Computed values

| formula | symmetry | theory | result |
|---|---|---|---|
| Ag₄LiCl₅ | I4/m | GGA-PBEsol | c13 41.21 GPa; c33 73.64 GPa; c44 6.58 GPa; Poisson's ratio (Hill) 0.414; longitudinal sound speed in the polycrystalline material 3.480 km/s; polycrystalline transverse sound velocity 1.332 km/s |
| PtLaP | P-6m2 | GGA-PBEsol | c13 78.41 GPa; c33 152.1 GPa; c44 50.83 GPa; Poisson's ratio (Hill) 0.330; longitudinal sound speed in the polycrystalline material 4.396 km/s; polycrystalline transverse sound velocity 2.214 km/s |
| YLiTe₂ | I4₁/amd | WC | c13 12.19 GPa; c33 66.50 GPa; c44 17.15 GPa; Poisson's ratio (Hill) 0.244; longitudinal sound speed in the polycrystalline material 3.813 km/s; polycrystalline transverse sound velocity 2.220 km/s |
| SnZnCl₆ | R-3 | LDA | c13 31.62 GPa; c33 85.57 GPa; c44 26.62 GPa; Poisson's ratio (Hill) 0.273; longitudinal sound speed in the polycrystalline material 4.369 km/s; polycrystalline transverse sound velocity 2.440 km/s |
| Li₂ScSb | P4/mmm | GGA-PBEsol | c13 16.75 GPa; c33 60.70 GPa; c44 38.44 GPa; direction-averaged Drude plasma frequency 2.884 eV; unscreened plasma energy in the basal plane 3.289 eV; bare c-axis plasma frequency ω_p,c 1.822 eV |
| Bi₂MgTe₄ | R-3m | HSE06+D3(BJ) | c13 31.10 GPa; c33 60.28 GPa; c44 34.27 GPa; Poisson's ratio (Hill) 0.254 |
| Au₃Zr | I4/mmm | GGA-PBEsol | c13 162.8 GPa; c33 193.5 GPa; c44 84.28 GPa; direction-averaged Drude plasma frequency 5.163 eV; unscreened plasma energy in the basal plane 5.503 eV; bare c-axis plasma frequency ω_p,c 4.405 eV |
| InSc₄AlN₆ | P3m1 | GGA-PBEsol | c13 98.92 GPa; c33 440.0 GPa; c44 132.3 GPa; Poisson's ratio (Hill) 0.223; longitudinal sound speed in the polycrystalline material 8.875 km/s; polycrystalline transverse sound velocity 5.297 km/s |
| GeHfO3 | R3m | r²SCAN | c13 88.29 GPa; c33 133.7 GPa; c44 45.13 GPa; Poisson's ratio (Hill) 0.332; longitudinal sound speed in the polycrystalline material 5.307 km/s; polycrystalline transverse sound velocity 2.662 km/s |
| Ba₂OPo | P4/nmm | LDA | c13 17.50 GPa; c33 87.90 GPa; c44 9.81 GPa; Poisson's ratio (Hill) 0.324; longitudinal sound speed in the polycrystalline material 3.221 km/s; polycrystalline transverse sound velocity 1.642 km/s |
| AuSrP | P-6m2 | GGA-PBEsol | c13 35.10 GPa; c33 97.13 GPa; c44 32.29 GPa; Poisson's ratio (Hill) 0.281; longitudinal sound speed in the polycrystalline material 4.003 km/s; polycrystalline transverse sound velocity 2.211 km/s |
| KTaF6 | R-3m | GGA-PBEsol | c13 7.51 GPa; c33 19.13 GPa; c44 5.95 GPa; Poisson's ratio (Hill) 0.367; longitudinal sound speed in the polycrystalline material 2.220 km/s; polycrystalline transverse sound velocity 1.018 km/s |